Simulation summary

Mn₄N (Pm-3m); PBEsol+DMFT; calculated VBM–CBM gap 0.00 eV
Zr₄Mg (C2/m); SOGGA; V/N 22.0 Å^3/atom
Ba2RuPbS6 (P4/mmm), at 2 GPa; mBEEF; magnetization M 0.31 μB per atom
rutile VO₂ (P4₂/mnm), +1.5% shear strain between [110] and [001]; r2SCAN; magnetization M 0.33 μB per atom
CsGeSbBr₆ (P312); MACE-MPA-0 (machine-learned potential) (remark: without LO-TO splitting); highest phonon wavenumber at q = 0 (without LO–TO splitting) 195 cm-1
NbS₂ (Pa-3); PBEsol+DMFT; calculated VBM–CBM gap 0.00 eV [observed: NbS2 (phase not stated): band gap = 0 eV (a metal, no gap)]
Cs₂LiScCl₆ (Fm-3m); r2SCAN; volumetric mass density 3.252 g/cm^3; average nearest-neighbor distance 2.742 Å; a 10.27 Å; mean distance d_avg of the 6 nearest atoms from the Sc site 2.504 Å
MgCd₅Se₆ (P-62m); r2SCAN; V/N 27.2 Å^3/atom
Fe₇Si (I4/mmm); LDA; C13 208.6 GPa; C33 367.9 GPa; C44 172.4 GPa; maximum spin magnetic moment on a single atom 2.217 μ_B; magnetocrystalline anisotropy energy (positive for an easy axis) 0.031 meV per atom; K_MCA (> 0 for an easy axis) 0.481 MJ/m³
Mn₄GaC₂As (P-6m2); MACE-MPA-0 (machine-learned potential); shear modulus (VRH average) 55.01 GPa; E_Hill 133.0 GPa; C11 165.4 GPa; C12 30.16 GPa; C13 32.32 GPa; C33 165.4 GPa
InGaZnO₄ (R3m); HSE06 (remark: doubtful: it includes the strain energy of another functional's geometry); enthalpy of formation -1.73 eV atom⁻¹
Zn₂LuSbO₆ (C2/m); MACE-MPA-0 (machine-learned potential); frequency of the lowest Γ-point optical mode (negative values denote imaginary frequencies) -137.8 cm-1
CrIr7 (Fm-3m), -1.5% biaxial strain in the (111) plane; HSE06; magnetization M 0.18 μB per atom
bcc Ar (Im-3m); rVV10 (remark: doubtful); mh* (harmonic average over directions) 2.258 m0
Mg₃RuAu₂ (P4/mmm); PET-OMat-S (machine-learned potential); C44 48.58 GPa; isotropic Poisson ratio (VRH) 0.332
MgTi3Pt4 (R-3m); PBEsol; enthalpy of formation -0.84 eV atom⁻¹